Computed values

formula; functional; remark; ΔE for moving the solute from its most stable bulk Rh site to the segregation site (negative = downhill) [eV]
N in fcc Rh: grain-boundary diffusion, Σ9 (221)[1-10] symmetric tilt; PBEsol; the same calculation in r2SCAN missed its lab check; -1.09